First-principles data

| Formula | Symmetry | Case | measured | Theory | Remark | Magnetic moment [μB per atom] |
|---|---|---|---|---|---|---|
| CrTi3MoN5 | I4mm | - | - | LDA | not the ground state | 0.21 |
| NiAs-type CrTe | P63/mmc | +2% uniaxial strain along [11-20], other dimensions held | unstrained CrTe (P63/mmc): saturation moment per atom 1.2 μB | r²SCAN | - | 2.00 |
| Zn3FeBr8 | - | freestanding sheet | - | HSE | - | 0.33 |
| VNiSi | F-43m | - | - | r²SCAN | - | 0.33 |
| VNiZn | Imm2 | on the lattice of VNiAg | - | GGA-PBEsol | doubtful | 0.08 |
| MnSnNP | P3m1 | +1% uniaxial strain along [1-100], other dimensions held | - | GGA-PBEsol | - | 0.49 |
| Mn2AgZn | P4/mmm | - | - | LDA (VWN) | not the ground state | 1.72 |
| CrVBi2 | P-3m1 | +0.8% biaxial strain in the (0001) plane | - | GGA-PBEsol | - | 1.19 |